{"formula": "zinc telluride (ZnTe)", "sg": "R3m", "experiment": "ZnTe (F-43m): band gap = 2.26 eV (bulk)", "xc": "DFT (LDA)", "computed Eg [eV]": 1.03}
{"formula": "ScMgPd6", "sg": "P4/mmm", "xc": "DFT-PBEsol", "V/N [Å³/atom]": 15.1}
{"formula": "Zn4SSe3", "sg": "P3m1", "xc": "Stillinger-Weber (force field)", "remark": "without LO-TO splitting", "maximum zone-center phonon frequency (no LO-TO splitting) [cm-1]": 439}
{"formula": "Nb2Ta2CN2", "sg": "Imm2", "xc": "DFT (LDA)", "V/N [Å³/atom]": 11.8}
{"formula": "aluminium monoxycarbide (Al2CO)", "sg": "R-3m", "xc": "PET-OMat-S (machine-learned potential)", "elastic modulus C44 [GPa]": 100.8, "Poisson's ratio (Voigt–Reuss–Hill average)": 0.235, "speed of sound (longitudinal, polycrystalline) [km/s]": 10.06, "isotropic aggregate VS [km/s]": 5.925, "θD^el [K]": 902.9}
{"formula": "In3GaAlN5", "sg": "R3m", "case": "ε_biax = +3% in the (10-10) plane, all other strains zero", "xc": "DFT-PBEsol", "strain energy [meV atom⁻¹]": 26.48, "average in-plane normal stress (+ tensile, − compressive) [GPa]": 9.709}
{"formula": "lithium indium ditelluride (LiInTe2)", "sg": "P-3m1", "case": "[11-20] axis strained uniaxially by -1.5%", "xc": "DFT-HSE06", "remark": "without LO-TO splitting", "maximum zone-center phonon frequency (no LO-TO splitting) [cm-1]": 242}
{"formula": "AgNb2B6", "sg": "P6/mmm", "xc": "PET-OMAD-S (machine-learned potential)", "arithmetic mean of the Voigt and Reuss shear moduli [GPa]": 122.1, "Hill-averaged Young's modulus [GPa]": 312.6, "elastic modulus C11 [GPa]": 450.0, "elastic modulus C12 [GPa]": 130.5, "elastic modulus C13 [GPa]": 165.8, "elastic modulus C33 [GPa]": 325.9}
{"formula": "Ga4AlAs2Bi3", "sg": "Imm2", "xc": "DFT-PBEsol", "heat of formation [eV per atom]": -0.06}
{"formula": "TiVNb2N2", "sg": "Imm2", "case": "on the lattice of TiVMo2N2", "xc": "DFT-r2SCAN", "avg. NN distance rNN [angstrom]": 2.034, "mean bond length between the Nb site and its 3 nearest neighbours [angstrom]": 2.087}
{"formula": "NiCu2", "sg": "P-3m1", "xc": "DFT-r2SCAN", "V/N [Å³/atom]": 11.0}
{"formula": "GaAl3N2As2", "sg": "Cmm2", "xc": "r²SCAN+D3(BJ)+SOC", "V/N [Å³/atom]": 15.6}
{"formula": "B4P3Sb", "sg": "Amm2", "case": "ε = +1.5% along [001], all other strain components zero", "xc": "HSEsol", "computed minimum vertical band gap [eV]": 1.236}
{"formula": "LaCo2Al2B", "sg": "P4/mmm", "xc": "DFT-HSE06", "heat of formation [eV per atom]": -0.39}
{"formula": "BaCaN4", "sg": "C2", "case": "(001) plane strained biaxially by -1%", "xc": "DFT-r2SCAN", "lowest Γ-point phonon frequency excluding acoustic modes (imaginary reported as negative) [cm-1]": 123.1}
{"formula": "In2GaAlAs4", "sg": "P3m1", "xc": "PET-OMAD-S (machine-learned potential)", "lowest Γ-point phonon frequency excluding acoustic modes (imaginary reported as negative) [cm-1]": 36.33}
{"formula": "Ta10NiIr", "sg": "P-1", "xc": "optB86b-vdW", "remark": "doubtful: it includes the strain energy of another functional's geometry", "enthalpy of mixing ΔH_mix from the C2/m end members Ta5Ir and Ta5Ni [meV atom⁻¹]": -1.751}
{"formula": "ZrV2N3", "sg": "P4/mmm", "xc": "DFT-PBEsol", "heat of formation [eV per atom]": -1.29}
{"formula": "HfTaV4", "sg": "F-43m", "xc": "PET-OMat-S (machine-learned potential)", "heat of formation [eV per atom]": -0.04}
{"formula": "BaPdP", "sg": "P6_3/mmc", "xc": "WC", "remark": "without LO-TO splitting", "maximum zone-center phonon frequency (no LO-TO splitting) [cm-1]": 289}
{"formula": "CaCu3", "sg": "R-3m", "xc": "DFT-r2SCAN", "ab-plane electron-phonon resistivity at 300 K [micro-ohm cm]": 6.691, "phonon-limited electrical resistivity ρc at 300 K [micro-ohm cm]": 29.98, "total EPC strength λ": 0.337, "electronic MFP λe (T = 300 K) [nm]": 12.60}
{"formula": "In2Ga2Se3Te", "sg": "Cm", "xc": "HSE06+D3(BJ)", "computed minimum vertical band gap [eV]": 1.169, "directionally averaged hole effective mass (harmonic mean) [m_e]": 0.234, "arithmetic mean of the Voigt and Reuss shear moduli [GPa]": 19.86, "Hill-averaged Young's modulus [GPa]": 49.87, "Poisson's ratio (Voigt–Reuss–Hill average)": 0.255}
{"formula": "K2NaSbO4", "sg": "I-4", "xc": "DFT-PBEsol", "V/N [Å³/atom]": 18.3}
{"formula": "In3Al2P4Sb", "sg": "R3m", "case": "ε_biax = +4.5% in the (0001) plane, all other strains zero", "xc": "DFT-r2SCAN", "avg. NN distance rNN [angstrom]": 2.558, "shortest bond length from Sb to its first coordination sphere [angstrom]": 2.689, "distance from Sb to its farthest first-shell neighbor [angstrom]": 2.762}
{"formula": "BaPtWO6", "sg": "P312", "xc": "DFT-r2SCAN", "remark": "without LO-TO splitting", "maximum zone-center phonon frequency (no LO-TO splitting) [cm-1]": 762}
{"formula": "3R-tungsten(IV) sulfide", "experiment": "optical gap = 2.07 eV (3R)", "xc": "DFT (LDA)", "computed Eg [eV]": 0.94}
{"formula": "KBrCl2", "sg": "R-3m", "xc": "PET-MAD-S 1.6 (machine-learned potential)", "V/N [Å³/atom]": 28.9}
{"formula": "ZrCo2P2", "sg": "P-3m1", "xc": "MACE-MPA-0 (machine-learned potential)", "elastic modulus C44 [GPa]": 97.50, "Poisson's ratio (Voigt–Reuss–Hill average)": 0.289, "speed of sound (longitudinal, polycrystalline) [km/s]": 6.266, "isotropic aggregate VS [km/s]": 3.412, "θD^el [K]": 469.0}
{"formula": "Li2RuCl6", "sg": "R-3", "xc": "r²SCAN+D3(BJ)", "V/N [Å³/atom]": 20.6}
{"formula": "Cs2SrCdCl6", "sg": "Fm-3m", "case": "+1.6% biaxial strain in the (110) plane", "xc": "DFT-r2SCAN", "computed minimum vertical band gap [eV]": 4.796}
{"formula": "InAl3P3Sb", "sg": "Pmm2", "xc": "PET-MAD-S 1.6 (machine-learned potential)", "V/N [Å³/atom]": 23.8}
{"formula": "In3GaAlSb5", "sg": "Cm", "xc": "PET-OMat-S+D3(BJ) (machine-learned potential)", "V/N [Å³/atom]": 32.5}